At the r²SCAN level, Ti<sub>2</sub>CS [P6<sub>3</sub>/mmc, hexagonal] shows a density of states at the Fermi level of 0.24 per eV per atom.

At the r2SCAN+U+rVV10 level, Rb<sub>2</sub>CuVBr<sub>6</sub> [P-3m1, trigonal] shows a density of states at the Fermi level of 0.14 per eV per atom.

At the r²SCAN level, Hf<sub>2</sub>Ni<sub>3</sub>Zn [P4mm, tetragonal] shows a density of states at the Fermi level of 0.40 per eV per atom.

According to r²SCAN, HfOs2 [P63/mmc] has a density of states at the Fermi level of 0.85 per eV per atom.

At the r²SCAN level, parkerite (Ni<sub>3</sub>Bi<sub>2</sub>S<sub>2</sub>) shows a density of states at the Fermi level of 0.29 per eV per atom.

According to r²SCAN, TaNi<sub>2</sub>Zn [P4/mmm, tetragonal] has a density of states at the Fermi level of 0.55 per eV per atom.

According to r²SCAN, Mg<sub>5</sub>Ag [P4/mmm, tetragonal] has a density of states at the Fermi level of 0.34 per eV per atom.

At the r²SCAN level, TaCrNi [Amm2] shows a density of states at the Fermi level of 0.92 per eV per atom.

At the r²SCAN level, Ta4NbMo3 [Pmmm] shows a density of states at the Fermi level of 0.92 per eV per atom.

According to r²SCAN, Na<sub>2</sub>PuTiSe<sub>4</sub> [P2/m, monoclinic] has a density of states at the Fermi level of 0.19 per eV per atom.

At the r²SCAN level, Y3ZnAl3Ge2 [P-62m] shows a density of states at the Fermi level of 0.34 per eV per atom.

According to r²SCAN, La<sub>2</sub>CoRhGe<sub>4</sub> [Amm2, orthorhombic] has a density of states at the Fermi level of 0.42 per eV per atom.

According to r²SCAN, CrAu<sub>14</sub>Sn [Amm2, orthorhombic] has a density of states at the Fermi level of 0.33 per eV per atom.

At the r²SCAN level, LaAuAl5 [P4/mmm] shows a density of states at the Fermi level of 0.28 per eV per atom.

At the r²SCAN level, TiNbMn<sub>2</sub> [Fm-3m, cubic] shows a density of states at the Fermi level of 0.48 per eV per atom.

At the r²SCAN level, MgPt<sub>7</sub>Bi<sub>2</sub>P<sub>2</sub> [I4/mmm, tetragonal] shows a density of states at the Fermi level of 0.45 per eV per atom.